DFT results

Within r2SCAN, Y₂Fe₃Ni in R3̄m is found to have a magnetic moment per atom of 1.05 μB/atom.